DFT results

InGaSe<sub>2</sub> (No. 187) by SevenNet-l3i5+D3(BJ) (machine-learned potential) -> bulk modulus 31 GPa
CrRuPt<sub>2</sub>Cd<sub>2</sub> (No. 160) by PET-OMat-S (machine-learned potential) -> bulk modulus 50 GPa